Crystal  Space group  System  Functional  Remark  Result
tetragonal Y<sub>5</sub>SnS<sub>4</sub> (yttrium tin sulfide)  I4/m, no. 87  (001) surface plane, 11.2 Å thick film  r²SCAN+D3(BJ)-ATM  -  density of states within about 0.2 eV of the Fermi energy 0.305 states/eV per atom
tetragonal Mo<sub>3</sub>B<sub>2</sub> (molybdenum boride)  P4/mbm, no. 127  Y<sub>Mo</sub> center (12-fold site), x_Y = 8.33%  r²SCAN  -  a 6.087 angstrom; unit-cell edge length c 3.176 angstrom; average nearest-neighbor distance at the 12-coordinate dopant site 2.712 angstrom; relative change in volume per atom 3.552 %
chalcopyrite AgInSe<sub>2</sub>  I-42d, no. 122  Sc<sub>Ag</sub> center, substituted fraction x = 1/10  vdW-DF2  doubtful: it includes the strain energy of another functional's geometry  substitutional energy -2.31 eV
Sr2CuCrO3S  P4/nmm  Ni substituting for Cu, 25% Ni  PBEsol  -  total magnetic moment per cell 11 μB; highest spin moment of any atom 2.248 μB